Cu6BiCs4SbF22 [Pm] | r2SCAN+U | shear modulus of elasticity: 14 GPa | Young's modulus of elasticity: 36 GPa